Simulation summary

Q: What does MACE-MPA-0 (machine-learned potential) give for Sr$_{2}$HfSnO$_{6}$ (I4/m, tetragonal)?
A: The average volume per atom is 13.8 Å3/atom.